B2GP-PLYP-D3(BJ)//ωB97X-D3(BJ) predicts that gaseous GaH(NMe2)2 (name: bis(dimethylamido)hydridogallium) (remark: not checked against measurements; the ion is at best metastable) has an adiabatic electron affinity of -0.10 eV and a VDE of the anion of 1.08 eV.

ωB97X-D3(BJ) predicts that the gas-phase addition MoO2Br2 + H2 → Mo(OH)2Br2 has a product H-H distance (bond broken in the reaction) of 4.20 angstrom, a product Mayer bond order (MBO) for the broken H–H bond of 0.00, a product H-O bond length (bond formed by the reaction) of 0.97 angstrom, a H–O Mayer bond order in the product (new bond) of 0.93 and a Hirshfeld charge of the molybdenum atom in the product of 0.71 e.

RPBE//rev-vdW-DF2 predicts that cyclo[CCHCHCHCH] adsorbed on Si-terminated CoSi2(111) precovered with 2.0 Co(Cp) per nm² (surface cell area 1.49 nm²) (remark: the same calculation in rev-vdW-DF2 missed its lab check on clean surfaces; the clean surface's cell may differ in width) has a shift in adsorption energy vs. the clean surface (positive if weaker) of 0.47 eV.

detailed balance with unit sticking on r2SCAN+rVV10//rev-vdW-DF2 predicts that Al(CH2CHCH2)Cl2 adsorbed on Al/Ir-terminated IrAl(110) (remark: the same calculation in rev-vdW-DF2 missed its lab check on binding energies) has a log10(k_d/s⁻¹) for desorption at 200 °C of -14.9, a log10(k_d/s⁻¹) for desorption at 300 °C of -9.0 and a log10(k_d/s⁻¹) for desorption at 400 °C of -4.8.